Simulation summary

LAK on r²SCAN geometries run on amorphous InGaO_x (In/Ga = 3/1), In atom (bonded to 5 O at 2.06 to 2.28 Å), quenched structure 3, no defects (remark: such values missed their lab check, which had only other elements; a learned potential made the glass) finished: ¹¹⁵In C_Q = -232 MHz
r²SCAN+rVV10 run on a free-standing (100) film of 6 cation layers cut from polar orthorhombic (Pca21) ZrO2, polar axis c, with 2 HF taken up on each face per 26 Å² cell (remark: not checked against measurements) finished: cation layer 1–2 spacing (surface layer = 1, avg. of both sides) = 2.646 angstrom, cation layer 2–3 spacing (surface layer = 1, avg. of both sides) = 2.636 angstrom, cation layer 3–4 spacing (surface layer = 1, avg. of both sides) = 2.636 angstrom
r²SCAN molecular dynamics run on N₄Si₃, PKA on the N sublattice, β-Si₃N₄ structure type, [-0.01 0.26 -0.26 -1] recoil from a site on a threefold rotation axis with 3-fold silicon coordination, directed 64° away from a bonded neighbour, nitrogen atom 2.4 Å ahead lying 1.5 Å off the initial line of flight, 182-atom supercell at 0 K (remark: not checked against measurements) finished: stored defect energy after relaxation (17.2 eV PKA) = 8.38 eV
ωB97M-V/SMD//B3LYP-D4 run on neutral aqueous hydrolysis of Si(OSiH₃)₂Cl–OSiH₃ (a cluster mimicking SiO₂) at the Si–O bond, associative reaction in pure water with 3 more waters included explicitly (remark: this method missed its lab check) finished: ΔE(IM3, adduct) relative to separated reactants = -10.9 kJ mol⁻¹, TS4 electronic energy relative to infinitely separated reactants (Si-O bond scission) = -6.3 kJ mol⁻¹, electronic energy of the post-reaction complex with respect to the separated reactants = -26.8 kJ mol⁻¹
r²SCAN run on a-InGaZnO₄ at a low density of 5.24 g/cm³, Zn atom (bonded to 4 O at 1.90 to 2.05 Å), quenched structure 1, no defects (remark: such values missed their lab check; a learned potential made the glass) finished: ⁶⁷Zn quadrupole coupling constant (C_Q) = 25.3 MHz, electric field gradient asymmetry parameter = 0.68
HSE06 on r²SCAN geometries run on Ru atom dissolved interstitially in amorphous Zn₂SiO₄, q = +2, midgap Fermi level, mean over the most stable site in each supercell (remark: not checked against measurements; a learned potential made the glass) finished: E_sol (ref. free Ru atom) = -3.96 eV
PBE0-D3(BJ)/SMD//B3LYP-D4 with no outer waters and a literature proton hydration energy run on reaction [Ge(C₆H₆O₇)(OH)₂(H₂O)](aq) ⇌ [Ge(C₆H₅O₇)(OH)₂(H₂O)]⁻(aq) + H⁺(aq), ligand, in any protonation state: citrate (remark: the same calculation in ωB97M-V/SMD missed its lab check; the method's mean absolute error on like measurements is 4.1 log units) finished: ionisation constant pKa at 25 °C = -1.0
HSE06 run on 2H-S₂W (space group P6₃/mmc), Ru_{W} defect finished: maximum stable charge state, q_max = 1 e